wurtzite ZnO (P63mc), N on O's site next to interstitial Zn, charge +1 | r²SCAN (remark: such values missed their lab check, which had only other elements) | initial-state Zn 2p binding-energy shift from the perfect crystal (one atom 3.0 Å from the defect's centre) 0.93 eV | initial-state Zn 2p binding-energy shift from the perfect crystal (one atom 3.7 Å from the defect's centre, the lower in value of 2 sorts there) 0.55 eV | initial-state Zn 2p binding-energy shift from the perfect crystal (one atom 3.7 Å from the defect's centre, the higher in value of 2 sorts there) 0.61 eV | initial-state Zn 2p binding-energy shift from the perfect crystal (one atom 3.8 Å from the defect's centre) 0.68 eV
IGZO (#10), Hf-vacancy pair (Hf_In–V_Ga), Ga/Zn row ordering, q = -2, In site with 6 In–O bonds of 2.15–2.21 Å | r²SCAN (remark: such values missed their lab check, which had only other elements) | initial-state Zn 2p binding-energy shift from the perfect crystal (one atom 2.9 Å from the defect's centre) -0.66 eV | initial-state Ga 2p binding-energy shift from the perfect crystal (one atom 2.9 Å from the defect's centre) -0.73 eV | initial-state Zn 2p binding-energy shift from the perfect crystal (one atom 3.9 Å from the defect's centre) -0.36 eV | initial-state Ga 2p binding-energy shift from the perfect crystal (one atom 4.4 Å from the defect's centre) -1.16 eV | initial-state Zn 2p binding-energy shift from the perfect crystal (one atom 4.4 Å from the defect's centre) -1.11 eV